{"compound": "baddeleyite (zirconium oxide)", "system": "defect pair of a Si dopant on a Zr site and a N dopant on an O site, charge +2, spin 1/2, on the O site with 3 Zr at a mean 2.09 Å, about C1 symmetry, nucleus: Zr with 7 O at 2.04 to 2.33 Å, 4.4 Å from the atom with the most spin", "method": "PBEsol on HSE06 geometries", "remark": "the isotropic part lacks core polarization", "axial ⁹¹Zr hyperfine coupling b (A∥ = a + 2b) [MHz]": -0.94}